Calculated properties

With r2SCAN+rVV10, we obtain for an F atom (in F5W; bonded to W; accepting 2 H bonds from O; one of 5 alike) of reacted WF6 (split into F5OW (with O from the slab, with no bond to the surface) and F (on Mg)) on hydroxylated MgO(111), with 13.1 bridging OH per nm² (coverage 1.09 per nm²) (remark: other products may be lower) a bond length F-W of 1.92 Å, a shortest hydrogen-bond length from H to its acceptor (accepted from O) of 1.95 Å and a height above the adsorbate-free surface's top heavy atom of 2.2 Å.